Crystal & Symmetry & System & Method & Remark & Result \\
\hline
Rh_Pt point defect in suspended monolayer 1T-PtS$_2$ & - & - & hybrid DFT (HSE06) & a hybrid suits the metal reservoir poorly; a lower bound, as the guest's own compounds aren't counted; not checked against measurements & formation energy when neutral (Pt-rich, with Rh from fcc Rh) 0.64 eV; formation energy when neutral (S-rich, with Rh from fcc Rh) -0.80 eV \\
hydroxylated wurtzite ZnO(0001), with 5.6 bridging OH per nm² & - & O atom (in C2H5O3Zn; bonded to H and O; accepting an H bond from O, donating an H bond to O) of the adsorbed product of the step O-ZnEt* + O3 → O-Zn(CH2CH2-OOOH)* (earlier: ZnEt2 binds at O-H and loses Et as C2H6), coverage 0.92 per nm² & r2SCAN ΔSCF on r2SCAN+rVV10 geometries & its lab check passed, but had no case like this; the slab has an unscreened polarization field; the product may have lower forms; less sure, as electrons probably drifted into a level that the hole pulls down & final-state (screening) part of the O 1s shift (relative to the substrate's own line) 0.90 eV \\
face-centred cubic Ir(111) / C / face-centred cubic Ir(111) stack with C at 12.1 × 10¹⁴ cm⁻² & - & bottom-to-top order, close-packed directions parallel, both leads aligned & DFT (r2SCAN) & an idealized interface; a lower structure may exist & net Bader charge per area of the C -5.5 e/nm² \\
Y–O bond cleavage in Y(OH)$_2$(H$_2$O)-OY(OH)$_2$(H$_2$O) (a cluster model of Y$_2$O$_3$) by H$_3$PO$_4$ in aqueous solution & - & with 3 extra explicit water molecules and 1 M etchant, route where the new group first attaches to the metal & LC-ωPBE-D3(BJ)/SMD//B3LYP-D4 & this method missed its lab check; includes the metal's uptake of water; the metal may hold too few waters; forms with a further bridge, which can be much lower, were left out & Gibbs energy of the fourth intermediate relative to the separated reactants (with the bond whole and a new group other than water on the metal, 25 °C) -160.8 kJ/mol; Gibbs energy of the fifth transition state relative to the separated reactants (Y-O breaks, 25 °C) -113.3 kJ/mol; Gibbs energy of the product complex relative to the separated reactants (25 °C) -120.1 kJ/mol \\
melt-quenched amorphous InGaZnO$_4$ (quench rate 270 K/ps) & - & O atom (of a hydroxyl; neighbours Ga at 1.94 Å (which has 5 O), Zn at 2.05 Å (5 O); H at 0.967 Å; 0.97 Å from the defect) at interstitial H (charge -1; as a hydroxyl; nearest metals Zn at 2.4 Å, Ga at 2.4 Å, Ga at 2.8 Å, Ga at 3.4 Å and Ga at 3.6 Å) & HSE06 ΔSCF on r2SCAN geometries & a learned potential made the glass; metals trap two of the electrons, and in HSE06 such forms are almost never as stable as charge +1; includes a lasting rearrangement of the glass; without the cell's charged background, about 0.2 eV higher per unit of positive charge & core-level O 1s binding-energy shift (relative to its element's mean in the defect-free film) 0.98 eV \\
charge-compensated Y-doped tetragonal Hf$_{0.5}$Zr$_{0.5}$O$_2$ (P42/nmc) with Y on 6.25% of cation sites and vacancies on 1.56% of O sites & - & epitaxially strained to the (001) plane of the polar phase at -2% biaxial strain, in its own lowest-energy orientation, single Hf$_{15}$Zr$_{15}$Y$_2$O$_{63}$ SQS & DFT-LDA & not checked against measurements & shortest edge of the pseudocubic cell 4.912 Å; middle edge of the pseudocubic cell 5.074 Å; longest edge of the pseudocubic cell 5.103 Å \\
bixbyite In2O3 & Ia-3 & Mo on In's site, on the In site with 6 O neighbours at a mean 2.19 Å, net spin 0 μB at charge +3 and 1 μB at charge +2 & HISS & such values missed their lab check & vertical emission energy if radiative (electron capture at charge +3) 0.69 eV; vertical photoionization energy (electron release from charge +2) 2.74 eV \\
amorphous In-Ga-Zn-O (In:Ga:Zn = 2:1:2) & - & O vacancy holding two H (charge +1; as two H on metals; the missing O was bonded to 3 In and 1 Zn; nearest metals In at 2.0 Å, Zn at 2.1 Å, In at 2.3 Å, In at 2.5 Å and Zn at 3.6 Å) & hybrid DFT (HSE06) & not checked against measurements; a learned potential made the glass; the structure isn't a minimum in HSE06 & energy relative to the mean of the two neighbouring charge states (positive if this form is never stable) 2.56 eV \\
reaction Pt(MeCp)(CH3)* → Pt(MeCp)* + CH3* on Si-terminated PtSi(011) (axes b < a < c) & - & - & RPBE//rev-vdW-DF2 & this method puts whole depositions too far uphill & reaction energy (each species adsorbed separately) -1.18 eV \\
reaction HCl* → Cl* + H* on Si-terminated TiSi(210) (axes b < c < a) & - & - & r2SCAN+rVV10//rev-vdW-DF2 & the same calculation in rev-vdW-DF2 missed its lab check; the saddle is mainly another motion than the bond's breaking & activation barrier from the adsorbed reactant 0.01 eV; energy of the transition state relative to the gas-phase reactant -0.50 eV \\
MgCo6Ge6 & P6/mmm & r2SCAN structure & PBEsol + Boltzmann transport with a constant relaxation time & the same calculation in r2SCAN missed its lab check on Hall coefficients for a constant mean free path; so anisotropic that a polycrystal's value can lie far from the mean & ordinary weak-field Hall coefficient at 295 K (negative if electron-like) (field along a) 0.903 ×10⁻¹⁰ m³/C; ordinary weak-field Hall coefficient at 295 K (negative if electron-like) (field along c) -12.2 ×10⁻¹⁰ m³/C; ordinary weak-field Hall coefficient at 295 K (negative if electron-like) (averaged over directions) -3.46 ×10⁻¹⁰ m³/C \\
Cl-passivated Ge(001)-(2×1) & - & neutral Sb atom on Ge's site, 1.28 nm² slab cell & rev-vdW-DF2//r2SCAN+rVV10 & r2SCAN+rVV10 missed its lab check; its electronic state is in doubt & segregation energy from the ninth atomic layer to the top atomic layer (negative if favourable) -0.06 eV \\
gas-phase reaction Ca(OtBu)2 → Ca(OH)(OtBu) + Me2C=CH2 & - & - & ωB97M-V//PBE0-D3(BJ) & not checked against measurements & activation enthalpy at 298 K (one step) 261.6 kJ/mol; Gibbs energy of activation at 298 K and 1 bar (one step) 261 kJ/mol; Gibbs energy of activation at 500 K and 1 bar (one step) 261 kJ/mol; Gibbs energy of activation at 700 K and 1 bar (one step) 261 kJ/mol \\
quartz (silica) & P3$_2$21 & C dopant on an O site adjacent to a N dopant on an O site, charge 0, spin 1/2, about C1 symmetry, nucleus: O with 2 Si at 1.61 to 1.62 Å, 2.75 Å from the atom with the most spin & hybrid DFT (HSE06) & - & principal ¹⁷O hyperfine value (smallest in size) -1.74 MHz; principal ¹⁷O hyperfine value (middle in size) -1.83 MHz; principal ¹⁷O hyperfine value (largest in size) -12.0 MHz; core-polarization part of the isotropic ¹⁷O hyperfine coupling 2.52 MHz \\
hexagonal ruthenium & P6$_3$/mmc & self-supporting film (orientation (0001), thickness 1.07 nm), 5 atomic planes, ordered array of 7.9 N adatoms per nm² on the upper surface & DFT (r2SCAN) & - & height of N above the film's highest atom 1.05 Å; shortest distance from adsorbed N to Ru 1.89 Å \\
N on O's site in amorphous In-Ga-Zn oxide (In:Ga:Zn = 1:1:2) & - & charge 0, with N bonded to Zn at 1.88 Å, Zn at 1.91 Å, In at 2.11 Å & DFT (r2SCAN) & a learned potential made the glass & Bader charge of that N -1.13 e \\